First-principles data

With r²SCAN, we obtain for TaAsO (P2<sub>1</sub>/c) a mean As-site bond distance (CN = 4) of 2.693 angstrom.

With PBE+U, we obtain for Sr<sub>6</sub>Co<sub>3</sub>NiO<sub>12</sub> (P1) an atomic volume of 13.1 Å³ per atom.

Calculations on ZnSiN<sub>2</sub> (P3m1) ((0001) in-plane biaxial strain of +0.75%) with GGA-PBEsol yield a lowest optical-branch frequency at the BZ center (negative for an imaginary mode) of 170.0 cm-1.

With BLYP, we obtain for Th<sub>2</sub>In (I4/mcm) a DOS within ~0.2 eV of E<sub>F</sub> of 1.081 states/eV per atom.